Simulation summary

| Crystal | Case | Theory | Remark | Result |
|---|---|---|---|---|
| gas-phase reaction B(NH2)(NMe2)2 → B(NH2)(NMe2) + NMe2 | - | a collision-limit estimate on r²SCAN-D4//PBE0-D3(BJ) | not checked against measurements | log10(k∞,max/s⁻¹) at 200 °C -25.6; log10(k∞,max/s⁻¹) at 300 °C -17.6; log10(k∞,max/s⁻¹) at 400 °C -12.0 |
| gas-phase reaction PH → P + H | - | a collision-limit estimate on PBE0-D3(BJ) | not checked against measurements | log10(k∞,max/s⁻¹) at 200 °C -18.3; log10(k∞,max/s⁻¹) at 300 °C -12.5; log10(k∞,max/s⁻¹) at 400 °C -8.4 |
| gas-phase reaction PCl2(NEtMe) → PCl2 + NEtMe | - | a collision-limit estimate on PBE0-D3(BJ) | not checked against measurements | log10(k∞,max/s⁻¹) at 200 °C -12.0; log10(k∞,max/s⁻¹) at 300 °C -6.5; log10(k∞,max/s⁻¹) at 400 °C -2.6 |
| gas-phase reaction GeMe3(CF3) → GeMe2(CF3) + Me | - | a collision-limit estimate on ωB97M(2)//PBE0-D3(BJ) | not checked against measurements | log10(k∞,max/s⁻¹) at 200 °C -19.5; log10(k∞,max/s⁻¹) at 300 °C -12.8; log10(k∞,max/s⁻¹) at 400 °C -8.1 |
| the gas-phase reaction ZrH(OMe)3 → Zr(OMe)3 + H | - | a collision-limit estimate on r²SCAN-D4//PBE0-D3(BJ) | not checked against measurements | log10(k∞,max/s⁻¹) at 200 °C -15.9; log10(k∞,max/s⁻¹) at 300 °C -10.1; log10(k∞,max/s⁻¹) at 400 °C -6.0 |
| gas-phase reaction AlMeCl2(OMe2) → AlMeCl2 + Me2O | - | a collision-limit estimate on PBE0-D3(BJ) | not checked against measurements | log10(k∞,max/s⁻¹) at 200 °C 5.8; log10(k∞,max/s⁻¹) at 300 °C 7.9; log10(k∞,max/s⁻¹) at 400 °C 9.3 |
| gas-phase reaction CoI(CO)4 → CoI(CO)3 + CO | - | a collision-limit estimate on CCSD(T)//PBE0-D3(BJ) | not checked against measurements; a ground state's spin is unsure; a large T1 diagnostic; at the collision or kT/h limit | log10(k∞,max/s⁻¹) at 400 °C 13.1 |
| gas-phase reaction Mn(guan)2 → Mn(guan) + guan | guan: N,N'-diisopropyl-2-dimethylamidoguanidinato | a collision-limit estimate on ωB97M-V//PBE0-D3(BJ) | not checked against measurements | log10(k∞,max/s⁻¹) at 200 °C -22.5; log10(k∞,max/s⁻¹) at 300 °C -14.8; log10(k∞,max/s⁻¹) at 400 °C -9.3 |
| gas-phase reaction [La(NEt2)3]2 → 2 La(NEt2)3 | - | a collision-limit estimate on PBE0-D3(BJ) | not checked against measurements | log10(k∞,max/s⁻¹) at 200 °C -1.8; log10(k∞,max/s⁻¹) at 300 °C 2.2; log10(k∞,max/s⁻¹) at 400 °C 5.0 |
| gas-phase reaction Si(OMe)3(OCH2CF3) → Si(OMe)3 + OCH2CF3 | - | a collision-limit estimate on ωB97M(2)//PBE0-D3(BJ) | not checked against measurements | log10(k∞,max/s⁻¹) at 200 °C -38.3; log10(k∞,max/s⁻¹) at 300 °C -28.0; log10(k∞,max/s⁻¹) at 400 °C -20.8 |
| gas-phase reaction GeCl2(OiPr)2 → GeCl(OiPr)2 + Cl | - | a collision-limit estimate on r²SCAN-D4//PBE0-D3(BJ) | not checked against measurements | log10(k∞,max/s⁻¹) at 200 °C -24.4; log10(k∞,max/s⁻¹) at 300 °C -17.1; log10(k∞,max/s⁻¹) at 400 °C -12.0 |
| the gas-phase reaction [AgEt]2 → 2 AgEt | - | a collision-limit estimate on CCSD(T)//PBE0-D3(BJ) | not checked against measurements | log10(k∞,max/s⁻¹) at 200 °C 9.1; log10(k∞,max/s⁻¹) at 300 °C 10.6; log10(k∞,max/s⁻¹) at 400 °C 11.6 |